Task: estimate the hybrid DFT (HSE06) result for NaGeO₆I in P312 (-1% (0001) biaxial strain) (remark: without LO-TO splitting).
Answer: highest Γ-point phonon frequency 750 cm^-1

Task: estimate the Stillinger-Weber (force field) result for Hg₄Se₃Te in R3m.
Answer: mean atomic volume 29.5 Å³/atom

Q: What does PBEsol+D3(BJ) give for Cd₂ZnMgSe₄ in Cm (remark: doubtful: it includes the strain energy of another functional's geometry)?
A: The E_f is -0.66 eV per atom.

Q: What does DFT (PBEsol) give for SnZnAg₂S₄ in I4̄2m (+0.5% (110) biaxial strain) (remark: without LO-TO splitting)?
A: The highest Γ-point phonon frequency is 328 cm^-1.

Q: What does hybrid DFT (HSE06) give for TaW2B6 in R-3m (-1.5% uniaxial strain along [11-20])?
A: The mean atomic volume is 8.8 Å³/atom.

Task: estimate the DFT (PBEsol) result for Zn₄CdSTe₄ in I4̄.
Answer: direction-averaged hole mass mh (harmonic mean) 0.212 m_0, isotropic shear modulus μ (Hill approximation) 23.09 GPa, VRH Young's modulus 60.38 GPa, stiffness matrix element C11 77.90 GPa and stiffness matrix element C12 36.28 GPa

Q: What does PET-MAD-S 1.6 (machine-learned potential) give for ZnCuAl in Ama2 (remark: doubtful: it relaxed to a cell whose proportions differ from the given one's by over 8%)?
A: The lowest optical phonon frequency at Γ (imaginary shown as negative) is 106.9 cm^-1.

Q: What does PET-OMat-S (machine-learned potential) give for Cu₅AgPt₂ in P4/mmm?
A: The mean atomic volume is 13.6 Å³/atom.

Task: estimate the PBEsol+SOC result for CoFe₂ in P3̄m1 (-3% (0001) biaxial strain).
Answer: electronic density of states near the Fermi level (within about 0.2 eV) 0.516 states/eV per atom, highest spin magnetic moment among all atomic sites 2.652 μB and magnitude of the largest atomic orbital magnetic moment 0.071 μB

Task: estimate the PET-OMAD-S (machine-learned potential) result for SnNa₂BaS₂Se₂ in C2.
Answer: E_f -1.14 eV per atom

Task: estimate the PET-MAD-S 1.6+D3(BJ) (machine-learned potential) result for ZnBa₂AsP in Ima2.
Answer: K0 46 GPa

Q: What does hybrid DFT (HSE06) give for AgTiF₆ in P1̄ (+1% (001) biaxial strain)?
A: The computed band gap is 2.57 eV.